We ran r²SCAN+rVV10 on a free-standing (001) film of 6 cation layers cut from polar orthorhombic (Pca21) ZrO2 (polar axis c, at -1.5% biaxial strain, bare, faces named by its polarization as cut) (remark: not checked against measurements; the film left that phase as it relaxed, and what it became depends on the search) and found that its excess normal force per unit width per face along the 4.99 Å cell edge (positive in tension) is 1.54 N/m, its excess stress per surface transverse to the 4.99 Å cell edge (positive values tensile) is 6.30 N/m and its per-face excess shear stress magnitude along the 4.99 Å cell vector is 5.15 N/m.